* Sr3Ca3As4P2 (P-62m, No. 189): r²SCAN+rVV10 and r²SCAN max. thickness-shear k² 1.0 %, maximum effective transverse piezoelectric coefficient e_31,f 0.21 C/m2, maximum energy harvesting figure of merit 0.52 GPa
* Bi2GeO5 (Cmc2_1, No. 36): r²SCAN max. thickness-shear k² 12.9 %, maximum effective transverse piezoelectric coefficient e_31,f 1.80 C/m2, maximum energy harvesting figure of merit 9.6 GPa
* Lu3Y13O24 (C2, No. 5): r²SCAN max. thickness-shear k² 0.0 %, maximum effective transverse piezoelectric coefficient e_31,f 0.03 C/m2, maximum energy harvesting figure of merit 0.01 GPa
* CaGa2Te4 (I422, No. 97): r²SCAN+rVV10 and r²SCAN max. thickness-shear k² 0.0 %, maximum effective transverse piezoelectric coefficient e_31,f 0.03 C/m2, maximum energy harvesting figure of merit 0.01 GPa